Simulation summary

HSE06 gives the cesium chromium tungsten chloride CsCrWCl6 (Cm) a mean atomic volume of 33.4 A^3/atom.